Simulation summary

hexagonal Ga$_{2}$S$_{3}$ [P6$_{1}$], Ti$_{\mathrm{Ga}}$ (site 1 of 2), 1 in 12 | PBEsol0 | theoretical largest energy gap near the Fermi level: 2.971 eV | theoretical energy of the lowest unoccupied state relative to the highest occupied state: 2.971 eV | net spin magnetization integrated over the cell: 1 μ_B | max. atomic spin moment m$_{s}$: 0.827 μ_B; vs expt.: undoped Ga2S3 (Cc): band gap 3.2 eV